DFT results

| compound | symmetry | theory | result |
|---|---|---|---|
| monoclinic Pd5Pt5Al2 | C2/m | r2SCAN | formation energy -0.47 eV/atom |
| monoclinic Sr2InSbP | P2_1/m | r2SCAN+rVV10 | colour CIELAB (L*) 63; colour CIELAB (a*) 6; colour CIELAB (b*) -6; colour CIELAB (C*) 8 |
| CePtAl4Ge2 | R-3m | r2SCAN | theoretical band gap 0.00 eV |
| Ce2NpN2Se2 | C2/m | r2SCAN | states at Fermi level with spin-orbit coupling 0.12 per eV per atom |